When rock salt TiC (No. 225) (-1% uniaxial strain along [111]) is calculated with GGA-PBEsol, the density of states within about 0.2 eV of the Fermi level is 0.149 states/eV per atom, the Drude plasma energy (mean over directions) is 3.621 eV, the Drude plasma energy (in the basal plane) is 3.547 eV, the Drude plasma energy (along c) is 3.763 eV, the resistivity times mean free path, ρλ (mean over directions) is 23.47 10⁻¹⁶ Ω m² and the resistivity times mean free path, ρλ (in the basal plane) is 24.90 10⁻¹⁶ Ω m².

When cubic Laves phase Zn2Hf (-0.8% biaxial strain in the (001) plane) is calculated with DFT-LDA, the density of states within about 0.2 eV of the Fermi level is 1.091 states/eV per atom, the energy relative to the unstrained cell is 1.690 meV/atom and the mean in-plane stress, positive in tension is -2.340 GPa.